First-principles data

When the etch step (*O)SiF3 + CF3(g) → *O• + SiF3(CF3)(g) (CF3• breaking the last Si-O back bond, from the Si side; once the site has reacted with 1 HF) on amorphous-phase SiO2, θ(F) = 4.1 nm⁻² (site with one Si atom initially bonded to three F (1.56, 1.56, 1.57 Å) and one O (1.60 Å), 1.45 nm² surface cell) is calculated with r2SCAN+rVV10 (remark: one patch of a glass that a learned potential made; one site of one small amorphous model; the surface is metastable, as it has a lower form), the silicon-carbon distance in the transition-state geometry, for the bond that forms is 1.97 Å, the Si-O separation at the saddle point (bond broken in the reaction) is 2.26 Å and the lower bound on the barrier's imaginary frequency along the reaction coordinate at the transition state is 186 cm⁻¹.